First-principles data

compound, case, functional, remark, result
gaseous Pt(CO)2(py)⁺, "doublet, cation of: dicarbonyl(pyridine)platinum", ωB97X-D3(BJ), -, highest Hirshfeld spin population on one carbonyl ligand 0.11; Hirshfeld spin population on the pyridine ligand 0.07
a single W adatom on Ru(0001) with Ir in a quarter of its top layer, -, transition-state theory on RPBE with r²SCAN+rVV10's prefactor, not checked against measurements; the added element's arrangement is assumed, rate per path of hopping in the easiest direction (25 °C) 6.4 s⁻¹; rate per path of hopping in the easiest direction (100 °C) 1400 s⁻¹; rate per path of hopping in the easiest direction (250 °C) 620000 s⁻¹; rate per path of hopping in the easiest direction (400 °C) 1.8e+07 s⁻¹
gas-phase conversion of ZrF3I to ZrF2I2 via protonolysis by HI with release of HF, -, PW6B95-D3(BJ)//ωB97X-D3(BJ), the same calculation in ωB97M-V missed its lab check on transition metals' reaction enthalpies, reaction enthalpy at 298 K 33.7 kJ/mol
the reaction SiHCl3* → SiHCl2* + Cl* on Si-terminated C54-TiSi2(111) precovered with 13.2 F per nm², 1.36 nm² cell, optB88-vdW//rev-vdW-DF2, the same calculation in rev-vdW-DF2 missed its lab check on clean surfaces' barriers; the surface itself rearranges; counts from the reactant's rearranged layer; the search may have missed a lower arrangement of the layer; may include a further rebuilding of the surface; the layer is metastable; further bonds break past the saddle, "energy of the transition state relative to the gas-phase reactant 2.09 eV; energy of the transition state less that on the clean surface, both relative to the gas 1.87 eV"
a Si dangling bond (backed by two Si and one O) near the interface of HfSiO4 on Si(001), "0.7 Å into the Si from interface 1, the upper (001) face of Si against HfSiO4, total charge +1, reaction: Si-H + H in a bond of the channel → bare Si + H2", HISS, one path at one site in one model; the reactants have a lower arrangement; the same calculation in HSE06 missed its lab check, forward barrier 1.13 eV; reaction energy (final less initial state) 0.37 eV
m-hafnium(IV) oxide, "Hf-site In adjacent to O-site N, charge +3, spin 1/2, on the O site with 3 Hf at a mean 2.08 Å, about C1 symmetry, nucleus: In with 6 O at 2.07 to 2.26 Å, part of the defect, 2.93 Å from the atom with the most spin", r²SCAN on HSE06 geometries, -, quadrupole coupling eQVzz/h of ¹¹⁵In 135 MHz; net spin on the atom (in its Voronoi cell) -0.001 electrons
amorphous Ga-Zn oxide (Ga:Zn = 1:2), "Zn atom (bonded to 4 O at 1.90 to 2.04 Å), defect-free, quenched sample 3", DFT-r2SCAN, such values missed their lab check; a learned potential made the glass, quadrupole coupling C_Q of ⁶⁷Zn -14.7 MHz; field-gradient asymmetry η 0.61
(111)-oriented bixbyite In2O3 with a clean surface, "ligand transfer O* + SiF4 → O-SiF3* + F*, which hands F to a top In atom (originally bonded to 5 O), 1.78 nm^2 surface supercell", transition-state theory on ωB97M-V//r²SCAN+rVV10, not checked against measurements; a higher saddle may lie on the way; the ligand ends on another atom; the saddle covers only a later part of the step, "log10 of the rate constant of crossing the barrier in s⁻¹ (from the adsorbed state, 150 °C) 7.2; log10 of the rate constant of crossing the barrier in s⁻¹ (from the adsorbed state, 250 °C) 8.4; log10 of the rate constant of crossing the barrier in s⁻¹ (from the adsorbed state, 350 °C) 9.2"
aqueous-phase reaction of H2O with Si(SiH3)(OH)2-SiH3 (Si cluster model) that breaks the Si-Si bond, "direct mechanism in pure water, no adduct, 4 extra explicit H2O", ωB97M-V/SMD//B3LYP-D4, this method missed its lab check; the change with temperature is unreliable, "Gibbs energy barrier at 80 °C (largest rise from the reactants or any minimum reached first) 99.2 kJ/mol; log10 of the Eyring rate per bond in s⁻¹ (80 °C, in pure water) -1.8; Gibbs energy barrier at 160 °C (largest rise from the reactants or any minimum reached first) 115.6 kJ/mol; log10 of the Eyring rate per bond in s⁻¹ (160 °C, in pure water) -1.0"
H2SO5 oxidation of the Ge–Ge linkage of GeH(OH)2-GeH3 (a molecular model of germanium) in water, "alternative pathway (not the lowest found), stepwise oxidation, +3 explicit H2O, 1 M etchant preassociated", LC-ωPBE-D3(BJ)/SMD//B3LYP-D4, this method missed its lab check; ωB97M-V's barriers for Ge and SiGe are far above those from measured etch rates, Gibbs energy barrier at 25 °C (largest rise from the reactants or any minimum reached first) 123.3 kJ/mol
amorphous In-Zn-O with In:Zn = 1:3, "O atom (bonded to 1 In and 3 Zn; 3.24 Å from the defect) at an O vacancy holding two H (charge 0; as two H on metals; the missing O was bonded to 4 Zn; nearest metals Zn at 1.7 Å, Zn at 2.0 Å, Zn at 2.5 Å, Zn at 3.1 Å and Zn at 3.4 Å)", LAK on r²SCAN geometries, such values missed their lab check; a learned potential made the glass; includes a lasting rearrangement of the glass, quadrupole coupling C_Q of ¹⁷O -1.85 MHz
the second transition state in the aqueous cleavage of the Ti-O bond of Ti(OH)3-OTi(OH)3 (a cluster model of TiO2) by HO2⁻ (keeping its O-O bond), "3 further explicit waters, etchant at 1 mol/L, a path on which the metal first binds the new group; at this point: H transfer", B3LYP-D4/C-PCM, -, magnitude of the imaginary frequency 622 cm-1